{"formula": "GeSi2C2Sn", "sg": "P3m1", "case": "neutral missing tin atom, cell size N_atoms = 24", "xc": "PW91", "DOS within ~0.4 eV of EF [states/eV per atom]": 0.228}
{"formula": "LiCo2O4", "sg": "P2/m", "case": "Fe substituting for Co (site 2 of 2), 25% Fe", "xc": "vdW-DF2", "DOS within ~0.4 eV of EF [states/eV per atom]": 0.543, "spin polarisation in the vicinity of the Fermi level [%]": -60.47, "total magnetic moment per cell [Bohr magnetons]": 2.996, "maximum local spin moment [Bohr magnetons]": 1.895}
{"formula": "B2 ScAl", "sg": "Pm-3m", "xc": "DFT (PBEsol)", "DOS within ~0.4 eV of EF [states/eV per atom]": 0.490}
{"formula": "Si5C", "sg": "I-4m2", "xc": "DFT (PBE)", "DOS within ~0.4 eV of EF [states/eV per atom]": 0.078}